DFT results

SiO2(101) (α-cristobalite, 4.9 single silanols/nm²), band of the antisymmetric deformation of SiH3 bonded to O (2 modes per cell) at the reacting site after the step O-H* + SiH3(NiPr2) → O-SiH3* + HNiPr2, 1.6 nm² cell / r²SCAN+rVV10 (remark: such values missed their lab check in r2SCAN+rVV10; the product may have lower forms) / harmonic wavenumber of the band's lowest mode 961 cm-1 / harmonic wavenumber of the band's highest mode 968 cm-1
otherwise H-terminated Si(110), band of the Si-H stretch of SiH bonded to three Si (4 modes per cell) at the reacting site after the step SiHCl3(g) → SiCl3* + H* (at two bonded surface atoms (bare Si and bare Si)), 1.3 nm² cell / r²SCAN+rVV10 (remark: the product may have lower forms) / harmonic wavenumber of the band's lowest mode 2161 cm-1 / harmonic wavenumber of the band's highest mode 2184 cm-1